1. paralammerite (Cu<sub>3</sub>(AsO<sub>4</sub>)<sub>2</sub>): r2SCAN+U largest sphere-integrated spin magnetic moment 0.74 μ_B, total energy of the lowest non-AM ordering minus that of the lowest AM ordering -2.2 meV per magnetic atom
2. monoclinic Li<sub>4</sub>Ni<sub>3</sub>SnO<sub>8</sub> (C2/m): r2SCAN+U formation energy -1.7 eV atom⁻¹
3. rhombohedral ZrSe<sub>2</sub> (R-3m): r2SCAN with spin–orbit coupling r2SCAN band gap with spin-orbit coupling 0.41 eV [expt.: ZrSe2 (P-3m1): band gap = 1.2 eV]
4. Ti3Cu2Ga4 (C2/m): r²SCAN stiffness coefficient c<sub>11</sub> 247 GPa, stiffness coefficient c<sub>12</sub> 84.7 GPa, stiffness coefficient c<sub>13</sub> 65.5 GPa, stiffness coefficient c<sub>22</sub> 266 GPa, stiffness coefficient c<sub>23</sub> 81.3 GPa, stiffness coefficient c<sub>33</sub> 242 GPa